With r2SCAN+rVV10//rev-vdW-DF2, we obtain for the reaction CH2CHCCH* → CH2CHCC* + H* on Al-terminated Al3Ta(110) (remark: not checked against measurements) a reaction energy (each species adsorbed separately) of 0.30 eV.

Calculations on the Ge(Al)–H(i) pair in AlN (most favourable atomic arrangement for each defect charge) with HSE06 (remark: the pair may not be bound; not checked against measurements) yield a change in formation energy at a hydrostatic volume change of -1.5% (charge -2, Fermi level at the valence band top) of 270 meV, a change in formation energy at a hydrostatic volume change of +1.5% (charge -2, Fermi level at the valence band top) of -274 meV, a change in formation energy at -2% biaxial strain in the (001) plane (charge -2, Fermi level at the valence band top) of 554 meV, a change in formation energy at +2% biaxial strain in the (001) plane (charge -2, Fermi level at the valence band top) of -748 meV, a change in formation energy at -1% strain under uniaxial stress along [100] in the most favourable orientation (charge -2, Fermi level at the valence band top) of 106 meV and a change in formation energy at +1% strain under uniaxial stress along [100] in the most favourable orientation (charge -2, Fermi level at the valence band top) of -134 meV.

Calculations on a Ga atom (bonded to 4 O at 1.82 to 1.90 Å) in amorphous In-Ga-Zn oxide (In:Ga:Zn = 2:1:2) (defect-free, quenched sample 1) with HSE06 on r2SCAN geometries (remark: such values missed their lab check; a learned potential made the glass) yield a quadrupole coupling C_Q of ⁷¹Ga of 18.4 MHz.

Calculations on outward diffusion of O at the ferromagnetic Co(0001) surface (2.1 O atoms/nm², from its most stable site 2.15 to 4.3 Å deep to that up to 2.15 Å deep) with RPBE + harmonic transition-state theory on rescaled rev-vdW-DF2 geometries and vibrations yield a log10 of the rate constant in s⁻¹ (200 °C) of -3.8, a log10 of the rate constant in s⁻¹ (300 °C) of -0.9 and a log10 of the rate constant in s⁻¹ (400 °C) of 1.2.

Calculations on the reaction 2 Ni(CO)4(g) + 1/2 Si2H6(g) → Ni2Si(s) + 8 CO(g) + 3/2 H2(g) with CCSD(T) with measured sublimation enthalpies and rev-vdW-DF2's formation energy of the solid yield a reaction enthalpy at 298 K of 1.72 eV.

Calculations on a C atom (in C4H4; bonded to H and 2 C, and to W of the surface) of reacted thiophene (split into C4H4 (on W) and S (on W)) on bare W(110) surface (coverage = 0.88/nm2) with RPBE ΔSCF on r2SCAN+rVV10 geometries (remark: not checked against measurements; other products may be lower) yield a core-level C 1s binding-energy shift (relative to C bonded to H and 2 C in gaseous thiophene, after adding the adsorbate-free surface's work function) of -1.61 eV.

Calculations on an ordered monolayer of the amine C10H6F17N (R-NH2 → RNH2*, R = 1H,1H,2H,2H-perfluorodecyl) on clean monoclinic HfO2(001) with BEEF-vdW on rev-vdW-DF2 geometries (remark: this kind of calculation missed its lab check; at one density or more, includes a rearrangement of the surface) yield a packing density with the lowest energy per molecule (out of 1.9, 2.53 and 3.79) of 2.53 molecules/nm².

Calculations on the reaction O-H* + SiMe3(NEt2) → O-SiMe3* + HNEt2 (first ligand exchange) on hydroxylated α-Al2O3(0001) surface (15.3 bridging OH nm⁻²) (1.37 nm² surface cell) with ωB97M-V//r2SCAN+rVV10 (remark: not checked against measurements) yield an adsorption energy before reaction (negative if bound) of -0.88 eV, a reaction energy (from the separated reactants to the separated products) of -0.58 eV, a reaction energy (from the separated reactants to the separated products, at the best site found) of -0.70 eV, a reaction energy (from the separated reactants to the adsorbed products, before desorption) of -1.10 eV and a desorption energy of the gaseous product of 0.52 eV.

With ωB97M-V//ωB97X-D3(BJ), we obtain for dissociative electron attachment to gas-phase CF2I2 yielding I⁻ and CF2I (remark: not checked against measurements) a thermochemical threshold energy at 0 K of -0.96 eV.

With HSE06, we obtain for an O vacancy in amorphous In-Ga oxide (In:Ga = 1:5) (32 sampled sites that can trap electrons, Fermi level at the conduction band minimum) (remark: a learned potential made the glass; not checked against measurements) a share of sites whose stable charge is 0 of 59 % and a share of sites whose stable charge is +2 of 41 %.

With r2SCAN + SOC + Boltzmann transport with a constant mean free path, we obtain for Y5Ge3C (space group No. 193) (DFT-r2SCAN optimised crystal structure) (remark: not checked against measurements) a transverse orbital magnetoresistance Δρ/ρ (averaged over three axes, with field times mean free path at 100 T nm) of 2.9 %, a transverse orbital magnetoresistance Δρ/ρ (averaged over three axes, with field times mean free path at 1000 T nm) of 69 %, a longitudinal orbital magnetoresistance Δρ/ρ (averaged over three axes, with field times mean free path at 100 T nm) of 1.5 % and a longitudinal orbital magnetoresistance Δρ/ρ (averaged over three axes, with field times mean free path at 1000 T nm) of 26 %.

Calculations on a 3-layer stack of WSi2N4 in AbBcBbA CaAbAaC AcCbCcA stacking (site order: bottom to top, uppercase = anion) with r2SCAN+rVV10 (remark: not checked against measurements) yield a valence band maximum relative to the vacuum above (at Γ) of -5.160 eV, a share of the valence band maximum on layer 1 from the bottom of 3 %, a share of the valence band maximum on layer 2 from the bottom of 59 %, a share of the valence band maximum on layer 3 from the bottom of 39 %, a conduction band minimum relative to the vacuum above (at K) of -3.094 eV and a share of the conduction band minimum on layer 1 from the bottom of 100 %.

With ωB97M-V//r2SCAN+rVV10, we obtain for the reaction YH* + F* + H2(g) → YH2* + HF(g) at a top Y atom (originally bonded to 8 F) on (010) YF3 (1.66 nm² surface cell) (remark: not checked against measurements) a reaction energy of the ligand's uptake of 2.36 eV.

Calculations on the gas-phase dissociation ZnMe(CF3) → Zn(CF3) + CH3 with B2GP-PLYP-D3(BJ)//ωB97X-D3(BJ) (remark: not checked against measurements) yield a bond dissociation energy at 0 K of 3.10 eV.

Calculations on substitutional Sn at a site 1.8 Å below the Ir(100) surface with r2SCAN+rVV10 on rescaled rev-vdW-DF2 geometries (remark: the same calculation in rev-vdW-DF2 missed its lab check on pure metals; the real surface reconstructs, unlike this one) yield a substitution energy (Sn taken from solid α-Sn, Ir returned to solid Ir) of 0.54 eV and a segregation energy (from the like site 3.8 Å deep, negative if this site is favored) of 0.01 eV.

Calculations on an O atom (bonded to 2 In and 2 Zn; 3.29 Å from the defect) at an O vacancy holding two H (charge +2; as one H on metal and a hydroxyl; the missing O was bonded to 2 In and 1 Zn; nearest metals In at 2.0 Å, In at 2.1 Å, Zn at 2.3 Å, In at 3.2 Å and Zn at 3.3 Å) in amorphous In-Ga-Zn oxide (In:Ga:Zn = 5:1:3) with HSE06 on r2SCAN geometries (remark: such values missed their lab check; a learned potential made the glass) yield a quadrupole coupling C_Q of ¹⁷O of 2.45 MHz.

With r2SCAN-D4//ωB97X-D3(BJ), we obtain for the gas-phase dissociative ionization e⁻ + WO2Et2 → WO2Et⁺ + C2H5 + 2 e⁻ (remark: not checked against measurements) a thermochemical threshold energy at 0 K of 11.26 eV.

Calculations on As(Ca) in CaF2 (space group No. 225) (atoms exchanged with reservoirs of the pure elements) with rev-vdW-DF2 with HSE06 band edges (remark: not checked against measurements) yield a formation energy with Fermi level in mid gap of 7.67 eV and a most stable charge with Fermi level in mid gap of 1 e.

With PBEsol, we obtain for the band of the antisymmetric stretch of H bonded to B and Si (mixed with the symmetric stretch of H bonded to B and Si; one mode per cell) at the reacting site after the step B2H6(g) → BH3* + BH3(g) (at the two atoms of one dimer (bare Si and bare Ge)) on Si(001)-2×1 with all other surface sites capped by H (cell area 2.4 nm²) (remark: the product may have lower forms) a harmonic wavenumber of 1450 cm-1.

With RPBE//rev-vdW-DF2, we obtain for the reaction acac* → CH3C(O)CHC(CH2)O* + H* on Cu(111) (acac: acetylacetonate) (remark: not checked against measurements) a reaction energy (each species adsorbed separately) of 0.93 eV.

Calculations on Ga(Hf) in ordered Hf0.5Zr0.5O2 (space group No. 7) (total magnetic moment 2 μB for q = +1 and 1 μB for q = 0, metastable configuration at q = 0) with HSE06 (remark: the same atoms are lower as another defect; such values missed their lab check) yield an effective phonon energy (charge +1, along the +1/0 configuration coordinate) of 27 meV, a relaxation energy (charge 0, from the geometry of charge +1) of 1.23 eV, a Huang Rhys factor (charge 0, from the geometry of charge +1) of 36, an effective phonon energy (charge 0, along the +1/0 configuration coordinate) of 29 meV and an emission width at 0 K (electron capture at charge +1) of 0.48 eV.

With B3LYP-D4/C-PCM, we obtain for the third transition state in the aqueous cleavage of the Si-O bond of SiF3-OPO(OH)2 (a cluster model of phosphosilicate glass) by HF (3 further explicit waters, etchant at 1 mol/L, associative path; at this point: H transfer) a Si-O distance (bond to the leaving group) of 2.007 Å and a magnitude of the imaginary frequency of 70 cm-1.

Calculations on the gas-phase reaction Si3H8 → Si2H6 + SiH2 with ωB97M-V (remark: this method missed its lab check on main-group barriers; the saddle lies below the separated products) yield an activation enthalpy at 298 K (one step) of 169.5 kJ/mol and an activation entropy at 298 K and 1 bar (one step) of 2 J/(mol K).

Calculations on a regular Si-O bond near the interface of HfO2/SiO2 on Si0.75Ge0.25(001) strained to Si (0.5 Å into the amorphous SiO2 from interface 1, the upper (001) face of Si0.75Ge0.25 against SiO2, total charge 0, reaction: Si-O + NH3 → Si-NH2 + H-O) with HISS + transition-state theory with a kT/h prefactor (remark: one path at one site in one model; may include a change elsewhere in the stack; the products have a lower arrangement; not checked against measurements) yield a log10 of the zero-point-corrected reverse rate per second (at 125 °C) of 5.6 and a log10 of the zero-point-corrected reverse rate per second (at 400 °C) of 8.8.

Calculations on thermal-mode ALD of CoSi2, step 1 Co(CO)3(NO), step 2 SiH3N(CH3)2, on the Si-terminated CoSi2(111) growth surface (doses: 10 Pa for 2 s then 100 Pa for 10 s, with 5 s purges) with a mean-field microkinetic model on rev-vdW-DF2 (worse than guessing on published processes) (remark: this model missed its lab check; the model has no sink for the precursor's carbon, so any that stays limits growth; saturation is unsure, as dense layers rebuild the surface; no growth of CoSi2, with solid SiO2 favoured; that may be false, as this functional puts deposition too far uphill; not yet steady) yield a net Co growth per cycle (300 °C) of 0.040 atoms/nm² and a net Si growth per cycle (300 °C) of 0.080 atoms/nm².

With r2SCAN+rVV10, we obtain for tetragonal Hf0.5Zr0.5O2 (P42/nmc) (on a (011) polar-phase template at -3% epitaxial strain, in its own energetically favored orientation, one Hf16Zr16O64 quasirandom configuration) (remark: not checked against measurements; the tetragonal cell is distorted, and is tetragonal only on average) a shortest edge of the pseudocubic cell of 5.093 Å, a middle edge of the pseudocubic cell of 5.134 Å and a longest edge of the pseudocubic cell of 5.376 Å.

Calculations on ZrO2 (polar orthorhombic Pca2₁) doped with Dy on 6.25% of the cation sublattice and charge-balanced by vacancies on 1.56% of O sites (σ = 0, Zr30Dy2O63 SQS (one configuration), homogeneous P reversal through P4_2/nmc) with r2SCAN+rVV10 (remark: not checked against measurements) yield a switching barrier of 31.6 meV per formula unit, an energy of the reversed state relative to the start, with the dopants left in place of 15.6 meV per formula unit and a spontaneous polarization (half the charge switched along c) of 48.0 μC/cm².

With RPBE//rev-vdW-DF2, we obtain for the reaction Al(N(CH3)2)3Cl* → Al(N(CH3)2)3* + Cl* on Al-terminated RuAl(100) an activation barrier from the adsorbed reactant of 0.71 eV.

With detailed balance with unit sticking on optB88-vdW//rev-vdW-DF2, we obtain for HN(CH3)2 on Al-terminated gamma-TiAl(110) (remark: the same calculation in rev-vdW-DF2 missed its lab check on binding energies) a log10 of the desorption rate constant in s⁻¹ (200 °C) of 5.2, a log10 of the desorption rate constant in s⁻¹ (300 °C) of 7.1 and a log10 of the desorption rate constant in s⁻¹ (400 °C) of 8.5.

Calculations on O_i in a-In-Ga-Zn-O (In:Ga:Zn = 3:1:1) (peroxide when q = 0, with d(O–In) = 2.11, 2.11 Å for one O, d(O–Zn) = 2.06 Å and d(O–In) = 2.15 Å for the other) with HSE06 (relaxed in HSE06) (remark: a learned potential made the glass; not checked against measurements, and a related check on crystals missed; one site in one model) yield a transition level above valence band (0/-2) of 1.49 eV.

With ωB97M-V//ωB97X-D3(BJ), we obtain for gaseous AcOMe (name: methyl acetate) a change in the cation's energy on relaxing from the neutral's geometry of -0.34 eV.

With HSE06 on r2SCAN geometries, we obtain for an In atom (neighbours O at 2.10, 2.10, 2.19, 2.21, 2.22 and 2.35 Å; nearest metal In at 3.23 Å; 4.65 Å from the defect) at an O vacancy holding one H (charge 0; as H on metal; the missing O was bonded to 2 In and 1 Zn; nearest metals In at 1.9 Å, In at 2.3 Å, Zn at 2.4 Å, In at 3.2 Å and Zn at 3.3 Å) in InGaZnO4 in a low-density amorphous state at 5.53 g/cm³ (remark: a learned potential made the glass; this form is never the stable one in HSE06) a net s spin on the atom (in its PAW sphere) of 0.003 electrons, a net p spin on the atom (in its PAW sphere) of 0.000 electrons and a net d spin on the atom (in its PAW sphere) of 0.001 electrons.